{"formula": "elementary step CH3CH(CH3)OH(ad) → CH3C(CH3)OH(ad) + H(ad) on acac-modified Rh(111) (ligand density 1.9 nm⁻²)", "case": "1.57 nm² cell, acac: acetylacetonate", "xc": "harmonic transition-state theory on optB88-vdW//rev-vdW-DF2", "remark": "the same calculation in rev-vdW-DF2 missed its lab check on clean surfaces' barriers; the barrier may be too high, as the path starts above the reactants' lowest state; may be too fast, as any rise to the separated fragments isn't counted", "log10 k_fwd (s⁻¹) at 200 °C": 0.6, "log10 k_fwd (s⁻¹) at 300 °C": 2.8, "log10 k_fwd (s⁻¹) at 400 °C": 4.3}
{"formula": "the reaction Ru(cymene)(tmm)* + O* → Ru(CH2C(CH)CH2)(cymene)* + OH* on Ru(0001) precovered with 7.5 O per nm²", "case": "1.59 nm² cell, cymene: p-cymene, tmm: trimethylenemethane", "xc": "harmonic transition-state theory on rev-vdW-DF2", "remark": "this method missed its lab check on clean surfaces' barriers; may be too fast, as any rise to the separated fragments isn't counted", "log10 k_fwd (s⁻¹ per site, unit coverages) at 200 °C": 4.7, "log10 k_fwd (s⁻¹ per site, unit coverages) at 300 °C": 6.1, "log10 k_fwd (s⁻¹ per site, unit coverages) at 400 °C": 7.1}
{"formula": "reaction Ir(MeCp)(cod)* + O* → Ir(cyclo[CCH2CH2CHCHCH2CH2CH])(MeCp)* + OH* on Ir(211) precovered with 7.7 O per nm²", "case": "1.82 nm² cell, cod: 1,5-cyclooctadiene", "xc": "harmonic transition-state theory on rev-vdW-DF2", "remark": "this method missed its lab check on clean surfaces' barriers; an adsorbed state may be short-lived; may be too fast, as any rise to the separated fragments isn't counted", "log10 k_fwd (s⁻¹ per site, unit coverages) at 200 °C": -0.7, "log10 k_fwd (s⁻¹ per site, unit coverages) at 300 °C": 1.7, "log10 k_fwd (s⁻¹ per site, unit coverages) at 400 °C": 3.4}
{"formula": "reaction MoH2Cp2* → MoH2(Cp)* + (Cp)* on Mo(110) precovered with 4.6 NH per nm²", "case": "1.75 nm² cell", "xc": "harmonic transition-state theory on RPBE//rev-vdW-DF2", "remark": "an adsorbate's ring lies on the surface, and has nearly left its metal; may be too fast, as any rise to the separated fragments isn't counted", "log10 k_fwd (s⁻¹) at 200 °C": 9.9, "log10 k_fwd (s⁻¹) at 300 °C": 10.4, "log10 k_fwd (s⁻¹) at 400 °C": 10.9}